Computed values

According to r²SCAN with semicore states, a Ga atom (bonded to 4 O at 1.82 to 1.87 Å) (the higher in coupling of 2 such) in Ga₂O₃ (amorphous) (defect-free, melt-quenched sample 8) (remark: such values missed their lab check; a learned potential made the glass; the sign means little, as η is near 1) has a gallium-71 quadrupolar coupling C_Q of 21.5 MHz.

According to HSE06 on r²SCAN geometries, a Ga atom (bonded to 4 O; 3.65 Å from the defect) at an O vacancy (charge 0; the missing O was bonded to 2 Ga and 1 Zn; nearest metals Zn at 1.5 Å, Ga at 1.6 Å, Ga at 1.8 Å, Ga at 3.1 Å and Ga at 3.3 Å) in amorphous ternary oxide containing gallium and zinc in a mole ratio of 2 to 1 (remark: such values missed their lab check; a learned potential made the glass) has a gallium-71 quadrupolar coupling C_Q of 15.9 MHz.

According to r²SCAN with semicore states, a Ga atom (bonded to 4 O at 1.85 to 1.93 Å) in amorphous In-Ga-Zn oxide (In:Ga:Zn = 1:4:1) (defect-free, quenched sample 8) (remark: such values missed their lab check; a learned potential made the glass) has a gallium-71 quadrupolar coupling C_Q of 15.1 MHz.

According to HSE06 on r²SCAN geometries, a Ga atom (bonded to 4 O; 3.72 Å from the defect) at an O vacancy holding one H (charge +1; as H on metal; the missing O was bonded to 2 Ga and 1 Zn; nearest metals Ga at 1.7 Å, Zn at 2.2 Å, Ga at 2.2 Å, Zn at 2.8 Å and Ga at 3.2 Å) in amorphous multicomponent oxide with In, Ga and Zn cations in a mole ratio of 2:3:1 (remark: such values missed their lab check; a learned potential made the glass; includes a lasting rearrangement of the glass) has a gallium-71 quadrupolar coupling C_Q of -16.8 MHz.

According to r²SCAN with semicore states, a Ga atom (bonded to 4 O at 1.82 to 1.86 Å) in amorphous ternary oxide containing indium and gallium in a mole ratio of 1 to 5 (defect-free, melt-quenched sample 5) (remark: such values missed their lab check; a learned potential made the glass) has a gallium-71 quadrupolar coupling C_Q of -19.0 MHz.

At the LAK on r²SCAN geometries level, a Ga atom (bonded to 6 O; to 5 O without the defect; 2.99 Å from the defect) at an O vacancy (charge 0; the missing O was bonded to 1 In and 2 Ga; nearest metals Ga at 1.6 Å, In at 1.7 Å, Ga at 1.9 Å, Ga at 3.0 Å and Ga at 3.4 Å) in amorphous ternary oxide containing indium and gallium in a mole ratio of 1 to 2 (remark: such values missed their lab check; a learned potential made the glass) shows a gallium-71 quadrupolar coupling C_Q of 19.9 MHz.

According to r²SCAN with semicore states, a Ga atom (bonded to 4 O at 1.84 to 2.02 Å) in amorphous Ga-Zn oxide (Ga:Zn = 5:1) (defect-free, quenched sample 5) (remark: such values missed their lab check; a learned potential made the glass) has a gallium-71 quadrupolar coupling C_Q of -33.0 MHz.